DFT results

## Sc₂Ge₃S₃Te₃ (space group R3m), manganese substituting for scandium (3-fold site), substituted fraction x = 1/6
DFT (LDA) results
average DOS within approximately ±0.4 eV of the Fermi level: 0.171 states/eV per atom
spin polarisation in the vicinity of the Fermi level: -7.82 %
net spin magnetisation per cell: 4.997 Bohr magnetons
largest single-site spin moment (m_max): 4.605 Bohr magnetons

## ZrAuCu, (100) film, about 8 Å thick, with Ag for the outermost Au
hybrid DFT (HSE06) results
average DOS within approximately ±0.2 eV of the Fermi level: 0.403 states/eV per atom

## ZrAl3 (space group C2/m), Hf substituting for Zr, 1 in 8
DFT-PBEsol results
energy of substitution: 0.40 eV

## AuBi, thin (101̄0)-oriented layer, roughly 12 Å in thickness, outermost Bi sites occupied by Sb
DFT-PBEsol results
mean distance to the closest neighbouring atom: 2.821 angstrom
geometric thickness (center to center of the outermost atoms): 9.882 angstrom
distance from a substituent to the closest unsubstituted atom of the slab: 2.842 angstrom

## CaAl₃Ge (space group P1), neutral aluminum vacancy (site 1 of 3), supercell size: 25 atoms, reference: pure elements
MACE-MPA-0 (machine-learned potential) results
remark: doubtful
energy of formation: 0.23 eV

## SrScCuTe₃ (space group P2₁/m), neutral tellurium vacancy (4-fold site), 24-atom supercell
mTASK results
computed maximum bandgap in the neighbourhood of the Fermi energy: 1.207 eV
computed energy separation between the highest filled and lowest empty states: 1.207 eV

## MgCd₅Te₆ (space group P2), bismuth substituting for cadmium (site 3 of 3), substituted fraction x = 1/10
DD-RSH-CAM results
remark: doubtful
net spin magnetisation per cell: 1 Bohr magnetons

## MgSnPAs(010) (space group Cc), t_film = 8.5 Å
hybrid DFT (HSE06) results
computed Eg: 1.71 eV